crystal, space group, system, theory, result
Sn5ZnO6, Pmm2, -, PBE+D3(BJ), frequency of the lowest Γ-point optical mode (negative values denote imaginary frequencies) 48.90 1/cm; average electronic part of the relative permittivity 7.566
monoclinic GeSiN2O, P2_1, "neutral vacant O site (Va(O)), 30-atom supercell, referenced to the pure elements", SevenNet-0 (machine-learned potential), E_form 4.96 eV